Computed values

We ran rev-vdW-DF2//r2SCAN+rVV10 on the reaction HBpin → C6H12BO2* + H* (by C-H scission; HBpin = pinacolborane) on bare ruthenium(0001) (1.01 nm² supercell) (remark: not checked against measurements; other bonds change too) and found that its reaction energy (from the separated reactants to the adsorbed products, with the surface annealed) is -1.92 eV.
When the reaction SiCl3CH2CHCH2* → CH2CHCH2* + SiCl3* on Ni-terminated δ-Ni2Si(100) (axes b < a < c) is calculated with r2SCAN+rVV10//rev-vdW-DF2 (remark: not checked against measurements), the reaction energy (each species adsorbed separately) is -0.70 eV.
When the reaction MoHCp2* → MoCp2* + H* on Mo/Si-terminated tetragonal MoSi2(110) is calculated with r2SCAN+rVV10//rev-vdW-DF2 (remark: this method puts whole depositions too far uphill), the reaction energy (each species adsorbed separately) is 0.00 eV.
We ran RPBE//rev-vdW-DF2 on the surface reaction BHOCH(CH2N(CH3)2)(CH3)(ads) → dmap(ads) + BH(ads) on Ni(111) (dmap: 1-dimethylamino-2-propoxide) (remark: not checked against measurements) and found that its reaction energy (each species adsorbed separately) is 0.76 eV.
When the reaction SiMe3(OMe) → C4H11OSi* + H* (by C-H scission, on the surface's metal atoms; SiMe3(OMe) = methoxytrimethylsilane) on clean TiN(100) (1.16 nm² supercell) is calculated with RPBE//r2SCAN+rVV10 (remark: not checked against measurements), the reaction energy (from the separated reactants to the adsorbed products) is 0.97 eV.
When the surface reaction CH3CH2OH_ads → CH3CH2O_ads + H_ads on single-crystal Mo(110) is calculated with optB88-vdW//rev-vdW-DF2 (remark: not checked against measurements), the reaction energy (each species adsorbed separately) is -1.63 eV.
We ran rev-vdW-DF2//r2SCAN+rVV10 on the reaction H* + H* → H2(g) (recombinative desorption) at neighbouring atoms of two dimers in one row (Si-H and Si-H) on otherwise adsorbate-free Si(001) 2×1 surface with one Sb atom in the subsurface directly under the adsorption site (2.36 nm² surface cell) (remark: not checked against measurements) and found that its reaction energy (to the separated products) is 1.73 eV, its reaction energy (to the adsorbed products, before desorption) is 1.66 eV and its desorption energy of the gaseous product is 0.07 eV.
When the reaction Si-O + HBr → Si-Br + H-O of one molecule with one Si-O bond in SiO2 glass (single typical site: bond length 1.62 Å, Si under attack with 4 O neighbors, departing O with 2 Si neighbors and a bond angle of 128°) is calculated with r2SCAN on r2SCAN+rVV10 geometries (remark: the same calculation in r2SCAN+rVV10 missed its lab check on reaction energies; a learned potential made the glass), the reaction energy (from the free gas and the empty glass, negative if favourable) is 1.56 eV.
When MoOBr3* → MoBr3* + O* on the Si-terminated Mo3Si(110) surface is calculated with r2SCAN+rVV10//rev-vdW-DF2 (remark: this method puts whole depositions too far uphill), the reaction energy (each species adsorbed separately) is -0.06 eV.
When the reaction Ta(CO)* → Ta* + CO* on Si-terminated TaSi2(10-12) is calculated with optB88-vdW//rev-vdW-DF2 (remark: this method puts whole depositions too far uphill; the surface itself rearranges), the reaction energy (each species adsorbed separately) is 0.97 eV.
When the decomposition of adsorbed Mo(CO)2 to adsorbed Mo(CO) and CO over the Mo/N-terminated (001) surface of β-Mo2N is calculated with r2SCAN+rVV10//rev-vdW-DF2 (remark: this method puts whole depositions too far uphill; the surface itself rearranges), the reaction energy (each species adsorbed separately) is 0.93 eV.
We ran RPBE//rev-vdW-DF2 on CHNH2(ads) → CNH2(ads) + H(ads) on Si-terminated tetragonal WSi2(112) (remark: not checked against measurements; the surface itself rearranges) and found that its reaction energy (each species adsorbed separately) is -0.12 eV.
We ran r2SCAN+rVV10//rev-vdW-DF2 on cyclo[CH2CHCHCHCH2CHCHCH]* → cyclo[CH2CHCHCHCHCHCHCH]* + H* on θ-CuAl2(001) with Al termination (remark: not checked against measurements) and found that its reaction energy (each species adsorbed separately) is 0.56 eV.
We ran optB88-vdW//rev-vdW-DF2 on the IrSi(011) surface step from H2O* + I* to HI* + OH* (terminating layer Si, crystal axes b < a < c) (remark: not checked against measurements) and found that its reaction energy (each species adsorbed separately) is 0.42 eV.
We ran rev-vdW-DF2//r2SCAN+rVV10 on the reaction RuCpEt(CO)2 → Ru(C5H5)Et(CO)* + CO (RuCpEt(CO)2 = dicarbonyl(cyclopentadienyl)(ethyl)ruthenium) on amorphous TiO2 with 4.1×10¹⁴ OH/cm² (1.46 nm² supercell) (remark: not checked against measurements; one patch of a glass that a learned potential made) and found that its reaction energy (from the separated reactants to the adsorbed products) is 0.95 eV, its reaction energy (from the separated reactants to the separated products) is 1.22 eV and its desorption energy of the gaseous product is 0.27 eV.
We ran ωB97M-V//r2SCAN+rVV10 on the reaction NH2* + Hthd → thd* + NH3 (Hthd = 2,2,6,6-tetramethyl-3,5-heptanedione (enol)) on amorphous Si3N4 surface with 4.3 NH2 nm⁻² and 4.3 NH nm⁻² (2.33 nm² supercell) (remark: not checked against measurements; its edge-sharing tetrahedra may be unusually reactive; one patch of a glass that a learned potential made; the slab has a lower form) and found that its reaction energy (from the separated reactants to the separated products) is -0.63 eV.
When bond scission in SiHCl3* yielding SiHCl2* + Cl* on Si-terminated HfSi(210) (axes chosen so that b < c < a) is calculated with RPBE//rev-vdW-DF2 (remark: not checked against measurements), the reaction energy (each species adsorbed separately) is -0.94 eV.
When bond scission in SiI3* yielding SiI2* + I* on Si-terminated TiSi(210) (axes chosen so that b < c < a) is calculated with optB88-vdW//rev-vdW-DF2 (remark: not checked against measurements; an adsorbate has partly split; a bond is so stretched that an adsorbate may be little more than its pieces), the reaction energy (each species adsorbed separately) is -0.26 eV.
When the reaction Si-H + H2O → Si-OH + H2 of one molecule with one Si-H bond in hydrogenated amorphous silicon carbonitride (SiCN:H) with 39% H (modelled as Si36N22C28H54) (at one 1.49 Å bond picked for a low transition state, with the attacked Si bonded to 1 H, 2 N and 1 C, and the leaving H to 1 Si) is calculated with r2SCAN on r2SCAN+rVV10 geometries (remark: the same calculation in r2SCAN+rVV10 missed its lab check on reaction energies; the glass is a bond-switching model), the reaction energy (from the free gas and the empty glass, with the by-product removed to the gas, negative if favourable) is -1.08 eV.
We ran optB88-vdW//rev-vdW-DF2 on Rh(C2H5)F3(a) → Rh(C2H5)F2(a) + F(a) on RhAl(110)-Al/Rh (remark: this method puts whole depositions too far uphill) and found that its reaction energy (each species adsorbed separately) is -0.07 eV.
We ran optB88-vdW//r2SCAN+rVV10 on the reaction Ru(tmm)(CO)3 → C7H5O3Ru* + H* (by C-H scission; Ru(tmm)(CO)3 = tricarbonyl(trimethylenemethane)ruthenium) at a full inhibitor layer of trimethoxy(propyl)silane (bound by Si(nPr)(OMe)3 → SiC6H15O3* + ½ H2; 1.8 per nm²) on bare platinum(111) (1.67 nm² supercell) (remark: not checked against measurements) and found that its reaction energy (from the separated reactants to the adsorbed products) is 0.13 eV.
We ran HSE06-D3(BJ)//r2SCAN+rVV10 on the reaction O-H* + ZrCl4 → O-ZrCl3* + HCl (first ligand exchange) on hydroxylated monoclinic HfO2(-111), with 2.3 terminal OH and 2.3 bridging OH per nm² (1.31 nm² cell) (remark: not checked against measurements) and found that its reaction energy (from the separated reactants to the separated products) is -2.02 eV, its reaction energy (from the separated reactants to the adsorbed products, before desorption) is -2.66 eV and its desorption energy of the gaseous product is 0.64 eV.
We ran optB88-vdW//rev-vdW-DF2 on the reaction acac* + CH3OH* → Hacac* + CH3O* on Ir(211) (Hacac: acetylacetone (enol), acac: acetylacetonate) (remark: not checked against measurements) and found that its reaction energy (each species adsorbed separately) is -0.17 eV.
When the reaction H* + H* → H2(g) (recombinative desorption; both atoms leave one Ge atom) with both atoms from the first of two neighbouring top atoms that aren't dimerised (GeH-H and GeH-H) on H/Ge(001)-(2×1) (2.56 nm² surface cell) is calculated with r2SCAN+rVV10 (remark: not checked against measurements), the reaction energy (to the separated products) is 0.91 eV and the reaction energy (to the adsorbed products, before desorption) is 1.02 eV.